Calculated properties

Within WC, V2Pd5Pt (space group I4/mmm) is found to have a magnetization M of 0.3 μB/atom.

Cd4 S2 Se1 Te1 (space group I-42m, #121) was studied in PBEsol+D3(BJ), where its me* equals 0.07 m0.